First-principles data

compound, symmetry, system, method, calculated bandgap energy [eV]
Sr2ScO3Cl, P4/nmm, -3% uniaxial strain along [110], r2SCAN meta-GGA, 4.53
MgHgS2, I41/amd, -, DFT-LDA, 0.00